1. BaCa(O2)2 in P-1, (001) surface, ending in CaO2 over O, from the bulk band edges: DFT-HSE06 IP 4.54 eV
2. Ba2Sb2Zn(110) in #72, top layer Ba, then Sb, from the bulk band edges: DFT-HSE06 IP 2.70 eV